Calculated properties

GeSi₂O₆ (C2), +0.5% biaxial strain in the (001) plane | CHGNet 0.3.0+D3(BJ) (machine-learned potential) | volume: 13.2 Å³ per atom
B2 rhodium aluminide (Pm3̄m) | LAK | calculated band gap: 0.00 eV
AuLiSe (P4/mmm) | WC | density of states within about 0.2 eV of the Fermi level: 0.309 states/eV per atom | mean Fermi velocity: 6.470 10⁵ m/s
AlIn₂ScN₄ (P4mm) | DFT-PBEsol | calculated band gap: 0.45 eV